{"formula": "the reaction Al(CH3)Br2* → Al(CH3)Br* + Br* on Al/Sc-terminated Al3Sc(111)", "xc": "harmonic transition-state theory on optB88-vdW//rev-vdW-DF2", "remark": "the same calculation in rev-vdW-DF2 missed its lab check on barriers", "log10 of the forward rate constant in s⁻¹ at 200 °C": 11.3, "log10 of the forward rate constant in s⁻¹ at 300 °C": 11.5, "log10 of the forward rate constant in s⁻¹ at 400 °C": 11.5, "300 °C reverse rate constant per site at unit coverages, log10(k/s⁻¹)": 9.8, "log10 of the reactive sticking probability at 300 °C": 0.0}
{"formula": "loss of one Cl atom from adsorbed SiCl3N(CH3)2 to the surface, forming SiCl2N(CH3)2* and Cl*, on Si-terminated NiSi2(111)", "xc": "harmonic transition-state theory on RPBE//rev-vdW-DF2", "remark": "the reactant is unbound in this method, so this means little", "log10 of the forward rate constant in s⁻¹ at 200 °C": -2.3, "log10 of the forward rate constant in s⁻¹ at 300 °C": 0.1, "log10 of the forward rate constant in s⁻¹ at 400 °C": 1.8}
{"formula": "reaction AlH2(acac)* → AlH(acac)* + H* on Ni(111)", "case": "acac: acetylacetonate", "xc": "harmonic transition-state theory on rev-vdW-DF2", "remark": "this method missed its lab check on barriers; a bond is so stretched that an adsorbate may be little more than its pieces; a pose with a barely broken bond is lower", "log10 of the forward rate constant in s⁻¹ at 200 °C": 12.9, "log10 of the forward rate constant in s⁻¹ at 300 °C": 12.9, "log10 of the forward rate constant in s⁻¹ at 400 °C": 12.9}
{"formula": "surface reaction CH3C(CH3)CH3_ads → CH3C(CH2)CH3_ads + H_ads on single-crystal Ru(0001)", "xc": "harmonic transition-state theory on RPBE//rev-vdW-DF2", "remark": "the saddle is mainly another motion than the bond's breaking", "log10 of the forward rate constant in s⁻¹ at 200 °C": 9.1, "log10 of the forward rate constant in s⁻¹ at 300 °C": 9.8, "log10 of the forward rate constant in s⁻¹ at 400 °C": 10.3, "300 °C reverse rate constant per site at unit coverages, log10(k/s⁻¹)": 3.1}
{"formula": "SiBrI(a) → SiI(a) + Br(a) step on the C49-TiSi2(021) slab terminated by Si (bulk cell with a < c < b)", "xc": "harmonic transition-state theory on optB88-vdW//rev-vdW-DF2", "remark": "the same calculation in rev-vdW-DF2 missed its lab check on barriers; the surface itself rearranges", "log10 of the forward rate constant in s⁻¹ at 200 °C": 10.8, "log10 of the forward rate constant in s⁻¹ at 300 °C": 11.1, "log10 of the forward rate constant in s⁻¹ at 400 °C": 11.3, "300 °C reverse rate constant per site at unit coverages, log10(k/s⁻¹)": 4.9}
{"formula": "H loss from cyclo[CCH(O)CH2CH2CHCHCH2CH2]* to the surface, giving cyclo[CCH(O)CH2CH2CCHCH2CH2]* + H*, on Ir(111)", "xc": "harmonic transition-state theory on r²SCAN+rVV10//rev-vdW-DF2", "remark": "the same calculation in rev-vdW-DF2 missed its lab check on barriers", "log10 of the forward rate constant in s⁻¹ at 200 °C": 13.0, "log10 of the forward rate constant in s⁻¹ at 300 °C": 13.1, "log10 of the forward rate constant in s⁻¹ at 400 °C": 13.1, "300 °C reverse rate constant per site at unit coverages, log10(k/s⁻¹)": 7.2}
{"formula": "reaction CpH* → (Cp)* + H* on N-terminated ε-TaN(10-11)", "xc": "harmonic transition-state theory on optB88-vdW//rev-vdW-DF2", "remark": "the same calculation in rev-vdW-DF2 missed its lab check on barriers", "log10 of the forward rate constant in s⁻¹ at 200 °C": 0.9, "log10 of the forward rate constant in s⁻¹ at 300 °C": 3.2, "log10 of the forward rate constant in s⁻¹ at 400 °C": 4.8, "300 °C reverse rate constant per site at unit coverages, log10(k/s⁻¹)": -3.4, "log10 of the reactive sticking probability at 300 °C": 0.0}
{"formula": "loss of one I atom from adsorbed SiI3CH3 to the surface, forming SiI2CH3* and I*, on Si-terminated TaSi2(10-12)", "xc": "harmonic transition-state theory on r²SCAN+rVV10//rev-vdW-DF2", "remark": "the same calculation in rev-vdW-DF2 missed its lab check on barriers", "log10 of the forward rate constant in s⁻¹ at 200 °C": 8.8, "log10 of the forward rate constant in s⁻¹ at 300 °C": 9.4, "log10 of the forward rate constant in s⁻¹ at 400 °C": 9.9, "log10 of the reactive sticking probability at 300 °C": -2.5}
{"formula": "reaction between adsorbed SiH4 and one fluorine adatom yielding surface-bound SiH3 and HF on the Si-terminated (011) face of PtSi (axes chosen so that b < a < c)", "xc": "harmonic transition-state theory on optB88-vdW//rev-vdW-DF2", "remark": "the same calculation in rev-vdW-DF2 missed its lab check on barriers", "base-10 logarithm of the per-site forward rate constant in s⁻¹ at 200 °C and unit coverages": -8.6, "base-10 logarithm of the per-site forward rate constant in s⁻¹ at 300 °C and unit coverages": -5.1, "base-10 logarithm of the per-site forward rate constant in s⁻¹ at 400 °C and unit coverages": -2.6, "300 °C reverse rate constant per site at unit coverages, log10(k/s⁻¹)": 3.5}
{"formula": "reaction MoCp2* + H* → Mo(Cp)* + CpH* on Mo(321)", "xc": "harmonic transition-state theory on optB88-vdW//rev-vdW-DF2", "remark": "the same calculation in rev-vdW-DF2 missed its lab check on barriers; the saddle is only one stage's, and another may be higher; the barrier may be far too high, as the path may not begin at the reactant's lowest pose; DFT didn't follow the whole path; the saddle is mainly another motion than the bond's breaking", "base-10 logarithm of the per-site forward rate constant in s⁻¹ at 200 °C and unit coverages": -2.4, "base-10 logarithm of the per-site forward rate constant in s⁻¹ at 300 °C and unit coverages": 0.3, "base-10 logarithm of the per-site forward rate constant in s⁻¹ at 400 °C and unit coverages": 2.2, "300 °C reverse rate constant per site at unit coverages, log10(k/s⁻¹)": 6.0}
{"formula": "surface dissociation step Ni(CH2CHCH2)* + * → Ni(CH2CHCH)* + H* on Ni/Si-terminated NiSi(111)", "xc": "harmonic transition-state theory on r²SCAN+rVV10//rev-vdW-DF2", "remark": "the same calculation in rev-vdW-DF2 missed its lab check on barriers; the barrier may be too low, as DFT didn't follow the whole path", "log10 of the forward rate constant in s⁻¹ at 200 °C": 1.5, "log10 of the forward rate constant in s⁻¹ at 300 °C": 3.5, "log10 of the forward rate constant in s⁻¹ at 400 °C": 4.9, "300 °C reverse rate constant per site at unit coverages, log10(k/s⁻¹)": 0.4}
{"formula": "reaction of adsorbed Al(C2H5)3Cl with adsorbed Ti(CH3)Cl2 to give adsorbed Al(C2H5)2Cl and adsorbed Ti(C2H5)(CH3)Cl2 on Al-terminated γ-TiAl(110)", "xc": "harmonic transition-state theory on r²SCAN+rVV10//rev-vdW-DF2", "remark": "the same calculation in rev-vdW-DF2 missed its lab check on barriers; the energy of spin polarization is rev-vdW-DF2's; the slab's lower magnetic state isn't used", "base-10 logarithm of the per-site forward rate constant in s⁻¹ at 200 °C and unit coverages": 8.6, "base-10 logarithm of the per-site forward rate constant in s⁻¹ at 300 °C and unit coverages": 9.1, "base-10 logarithm of the per-site forward rate constant in s⁻¹ at 400 °C and unit coverages": 9.4}
{"formula": "decomposition CH3Cl* → CH3* + Cl* over Ni-terminated δ-Ni2Si(100), indexed with b < a < c", "xc": "harmonic transition-state theory on r²SCAN+rVV10//rev-vdW-DF2", "remark": "the same calculation in rev-vdW-DF2 missed its lab check on barriers", "log10 of the forward rate constant in s⁻¹ at 200 °C": 5.3, "log10 of the forward rate constant in s⁻¹ at 300 °C": 6.5, "log10 of the forward rate constant in s⁻¹ at 400 °C": 7.4, "300 °C reverse rate constant per site at unit coverages, log10(k/s⁻¹)": -3.8, "log10 of the reactive sticking probability at 300 °C": -1.1}
{"formula": "CHNC* + O* → CNC* + OH* on Co(0001)", "xc": "harmonic transition-state theory on r²SCAN+rVV10//rev-vdW-DF2", "remark": "the same calculation in rev-vdW-DF2 missed its lab check on barriers", "base-10 logarithm of the per-site forward rate constant in s⁻¹ at 200 °C and unit coverages": 1.6, "base-10 logarithm of the per-site forward rate constant in s⁻¹ at 300 °C and unit coverages": 3.6, "base-10 logarithm of the per-site forward rate constant in s⁻¹ at 400 °C and unit coverages": 5.1, "300 °C reverse rate constant per site at unit coverages, log10(k/s⁻¹)": 6.1}
{"formula": "the reaction SiH* → H* + Si* on Rh(211)", "xc": "harmonic transition-state theory on RPBE//rev-vdW-DF2", "log10 of the forward rate constant in s⁻¹ at 200 °C": 13.0, "log10 of the forward rate constant in s⁻¹ at 300 °C": 13.1, "log10 of the forward rate constant in s⁻¹ at 400 °C": 13.1, "300 °C reverse rate constant per site at unit coverages, log10(k/s⁻¹)": 10.1}
{"formula": "surface dissociation step Rh(C2H5)(PF3)2* + * → Rh(C2H4)(PF3)2* + H* on Al/Rh-terminated RhAl(110)", "xc": "harmonic transition-state theory on r²SCAN+rVV10//rev-vdW-DF2", "remark": "the same calculation in rev-vdW-DF2 missed its lab check on barriers", "log10 of the forward rate constant in s⁻¹ at 200 °C": 5.9, "log10 of the forward rate constant in s⁻¹ at 300 °C": 7.1, "log10 of the forward rate constant in s⁻¹ at 400 °C": 8.0, "300 °C reverse rate constant per site at unit coverages, log10(k/s⁻¹)": 2.7}